| Crystal | Case | Functional | Remark | log10 of the barrier-crossing rate constant (k in s⁻¹) at 100 °C | log10 of the barrier-crossing rate constant (k in s⁻¹) at 200 °C | log10 of the barrier-crossing rate constant (k in s⁻¹) at 300 °C | log10 of the barrier-crossing rate constant (k in s⁻¹) at 400 °C |
|---|---|---|---|---|---|---|---|
| OH-covered a-SiO₂ with 4.1 OH sites per nm² | reaction O-H* + O-Al(OH)2* → (O)2Al(OH)* + H2O (condensation; following O-H* + AlMe3 → O-AlMe2* + CH4 and then O-AlMe2* + H2O → O-AlMe(OH)* + CH4 and then O-AlMe(OH)* + H2O → O-Al(OH)2* + CH4; the grafted Al is bonded to one O and one OH of the surface), in-plane supercell area of 1.45 nm² | transition-state theory on rev-vdW-DF2//r2SCAN+rVV10 | not checked against measurements; one patch of a glass that a learned potential made; the products lie above the transition state | 5.7 | 7.1 | 8.0 | 8.7 |